[optB88-vdW//rev-vdW-DF2] the reaction MoCp(CO)2* → Mo(CO)2* + (Cp)* on Mo(321) (remark: the same calculation in rev-vdW-DF2 missed its lab check; the saddle has no imaginary mode on a rigid slab; the barrier may be too low, as DFT didn't follow the whole path; the saddle is mainly another motion than the bond's breaking): activation barrier relative to the adsorbed reactant = 0.37 eV
[r²SCAN+rVV10//rev-vdW-DF2] SiHOH* → OH* + SiH* on Si-terminated tetragonal MoSi₂(112) (remark: the same calculation in rev-vdW-DF2 missed its lab check): activation barrier relative to the adsorbed reactant = 0.47 eV
[rev-vdW-DF2] the reaction cyclo[CCHCHCHCH]* → cyclo[CCCHCHCH]* + H* on Al/Sc-terminated Al3Sc(111) precovered with 13.8 Al per nm², 1.16 nm² cell (remark: this method missed its lab check on clean surfaces' barriers): activation barrier relative to the adsorbed reactant = 1.04 eV, transition-state destabilisation relative to the clean surface, both energies referenced to the gas (positive = less stable) = 0.39 eV
[rev-vdW-DF2] dissociation of SiCl₂N(C(CH₃)(NCH₃))(CH₃)* into Me-amd* and SiCl₂* on Si-terminated NiSi₂(111), Me-amd: N,N'-dimethylacetamidinate (remark: this method missed its lab check): activation barrier relative to the adsorbed reactant = 0.79 eV
[RPBE//rev-vdW-DF2] reaction Ti(N(CH3)2)3* → Ti(N(CH3)2)2* + N(CH3)2* on Si-terminated C49-TiSi2(021) (axes a < c < b): activation barrier relative to the adsorbed reactant = 0.08 eV
[rev-vdW-DF2] reaction Ni(Cp)* → Ni(cyclo[CCHCHCHCH])* + H* on Al/Ni-terminated NiAl(110) precovered with 1.8 Ni(Cp) per nm², A = 1.64 nm² (remark: this method missed its lab check on clean surfaces' barriers): activation barrier relative to the adsorbed reactant = 1.82 eV, reverse activation energy relative to the separately adsorbed products = 0.97 eV
[rev-vdW-DF2] CFO* → CF* + O* on Ir(211) (remark: this method missed its lab check): activation barrier relative to the adsorbed reactant = 1.58 eV
[RPBE//rev-vdW-DF2] the reaction AlH2* → AlH* + H* on Ru(0001): activation barrier relative to the adsorbed reactant = 0.07 eV
[optB88-vdW//rev-vdW-DF2] the reaction Rh(chd)* → Rh* + chd* on Rh(111), chd: 1,3-cyclohexadiene (remark: the same calculation in rev-vdW-DF2 missed its lab check; DFT didn't follow the whole path): activation barrier relative to the adsorbed reactant = 0.67 eV
[RPBE//rev-vdW-DF2] SiH₃(ads) → SiH₂(ads) + H(ads) on Ti₅Si₃(0001) with mixed Si/Ti termination (remark: the program warned about an electronic state): activation barrier relative to the adsorbed reactant = 0.74 eV
[rev-vdW-DF2] CH₃C(O)₂CHC(CH₃)O* → CH₃C(CH)O* + CH₃C(O)O* on Co(0001) (remark: this method missed its lab check): activation barrier relative to the adsorbed reactant = 0.39 eV
[optB88-vdW//rev-vdW-DF2] surface reaction MoNBr₃(ads) → MoBr₃(ads) + N(ads) on the Mo/N termination of β-Mo₂N(001) (remark: the same calculation in rev-vdW-DF2 missed its lab check; the barrier may be far too high, as the path may not begin at the reactant's lowest pose; a reactant or product has no intact minimum): activation barrier relative to the adsorbed reactant = 1.51 eV
[r²SCAN+rVV10//rev-vdW-DF2] elementary step NH* → H* + N* on the Si-terminated (011) facet of PtSi (indexed in the cell with b < a < c) (remark: the same calculation in rev-vdW-DF2 missed its lab check; the surface itself rearranges): activation barrier relative to the adsorbed reactant = 2.02 eV
[rev-vdW-DF2] splitting of TiH(NH)* into TiH* + NH* on the mixed nitrogen/titanium-terminated TiN(100) surface (remark: this method missed its lab check): activation barrier relative to the adsorbed reactant = 2.52 eV
[r²SCAN+rVV10//rev-vdW-DF2] the reaction Si2H6* → 2 SiH3* on Si-terminated CoSi2(111) precovered with 3.6 CO per nm², 1.12 nm² cell (remark: the same calculation in rev-vdW-DF2 missed its lab check on clean surfaces' barriers): activation barrier relative to the adsorbed reactant = 1.19 eV, reverse activation energy relative to the separately adsorbed products = 2.38 eV, saddle-point energy with respect to the gaseous reactant = 0.81 eV, transition-state destabilisation relative to the clean surface, both energies referenced to the gas (positive = less stable) = 0.42 eV
[optB88-vdW//rev-vdW-DF2] AlClI₃(ads) → AlI₃(ads) + Cl(ads) on Al-terminated γ-TiAl(110) (remark: the same calculation in rev-vdW-DF2 missed its lab check; a bond is so stretched that an adsorbate may be little more than its pieces; the saddle has no imaginary mode on a rigid slab; a reactant or product has no intact minimum; further bonds break past the saddle): activation barrier relative to the adsorbed reactant = 0.02 eV
[optB88-vdW//rev-vdW-DF2] on Cu(111), the step SiH₃OC(CH₃)(CHC(CH₃)(O))(a) → acac(a) + SiH₃(a), acac: acetylacetonate (remark: the same calculation in rev-vdW-DF2 missed its lab check; a lower, chelated state may have been missed; it probably has a faster way to split): activation barrier relative to the adsorbed reactant = 0.54 eV
[r²SCAN+rVV10//rev-vdW-DF2] W(CH₃)₆* → W(CH₃)₅* + CH₃* on Si-terminated tetragonal WSi₂(112) (remark: the same calculation in rev-vdW-DF2 missed its lab check): activation barrier relative to the adsorbed reactant = 0.05 eV, saddle-point energy with respect to the gaseous reactant = -0.55 eV
[r²SCAN+rVV10//rev-vdW-DF2] CHCHCH(ads) → CHCHC(ads) + H(ads) on Al-terminated RuAl(100) (remark: the same calculation in rev-vdW-DF2 missed its lab check): activation barrier relative to the adsorbed reactant = 1.58 eV
[optB88-vdW//rev-vdW-DF2] the reaction Al(EtCp)(CH3)2* → Al(EtCp)(CH3)* + CH3* on Al/Ir-terminated IrAl(110) (remark: the same calculation in rev-vdW-DF2 missed its lab check): activation barrier relative to the adsorbed reactant = 0.36 eV, saddle-point energy with respect to the gaseous reactant = -2.50 eV
[RPBE//rev-vdW-DF2] SiI₂OH* dissociation to SiI₂* + OH* on Mo₃Si(110)-Si: activation barrier relative to the adsorbed reactant = 0.89 eV
[r²SCAN+rVV10//rev-vdW-DF2] the reaction CH3C(CH2)NC* → CH3C(CH2)N* + C* on Ni/Si-terminated NiSi(111) (remark: the same calculation in rev-vdW-DF2 missed its lab check; the surface itself rearranges; the barrier may be far too high, as the path may not begin at the reactant's lowest pose): activation barrier relative to the adsorbed reactant = 1.53 eV
[optB88-vdW//rev-vdW-DF2] the reaction SiFCH3* → CH3* + SiF* on W(110) (remark: the same calculation in rev-vdW-DF2 missed its lab check): activation barrier relative to the adsorbed reactant = 0.38 eV
[r²SCAN+rVV10//rev-vdW-DF2] decomposition of adsorbed AlH₂(CH₃) to adsorbed AlH₂ and adsorbed CH₃ on Al-terminated θ-CuAl₂(001) (remark: the same calculation in rev-vdW-DF2 missed its lab check): activation barrier relative to the adsorbed reactant = 0.51 eV, saddle-point energy with respect to the gaseous reactant = -1.64 eV
[r²SCAN+rVV10//rev-vdW-DF2] SiH₃N(CH₃)₂(ads) → N(CH₃)₂(ads) + SiH₃(ads) on IrSi(011) with Si termination, axes b < a < c (remark: the same calculation in rev-vdW-DF2 missed its lab check; a pose with a barely broken bond is lower; it probably has a faster way to split; only an estimate, as no saddle converged): activation barrier relative to the adsorbed reactant = 0.20 eV
[RPBE//rev-vdW-DF2] elementary step HN(CH₃)₂* → N(CH₃)₂* + H* on the N-terminated (101̄1) surface of ε-phase TaN: activation barrier relative to the adsorbed reactant = 0.88 eV, saddle-point energy with respect to the gaseous reactant = -0.24 eV
[RPBE//rev-vdW-DF2] CH₃NHCH(ads) → CH₃NHC(ads) + H(ads) on CoAl(110) with mixed Al/Co termination (remark: the saddle is mainly another motion than the bond's breaking): activation barrier relative to the adsorbed reactant = 0.15 eV
[optB88-vdW//rev-vdW-DF2] CHNH(ads) → CNH(ads) + H(ads) on Al-terminated Al₃Ta(110) (remark: the same calculation in rev-vdW-DF2 missed its lab check): activation barrier relative to the adsorbed reactant = 1.53 eV
[r²SCAN+rVV10//rev-vdW-DF2] bond scission in SiCl₃CH₃* to give CH₃* and SiCl₃* on ZrSi₂(021) with Si termination (axis convention c < a < b) (remark: the same calculation in rev-vdW-DF2 missed its lab check): activation barrier relative to the adsorbed reactant = 1.86 eV, saddle-point energy with respect to the gaseous reactant = 1.45 eV
[optB88-vdW//rev-vdW-DF2] CH₂CH(ads) → C₂H₂(ads) + H(ads) on Al-terminated Al₃Ti(110) (remark: the same calculation in rev-vdW-DF2 missed its lab check): activation barrier relative to the adsorbed reactant = 0.66 eV
[r²SCAN+rVV10//rev-vdW-DF2] reaction acac* → CH3C(O)CHC(CH2)O* + H* on Si-terminated MnP-type RhSi(011) (axes b < a < c), acac: acetylacetonate (remark: the same calculation in rev-vdW-DF2 missed its lab check): activation barrier relative to the adsorbed reactant = 0.61 eV
[RPBE//rev-vdW-DF2] the reaction SiH2Cl* → SiH2* + Cl* on Ru/Si-terminated CsCl-type RuSi(110): activation barrier relative to the adsorbed reactant = 0.98 eV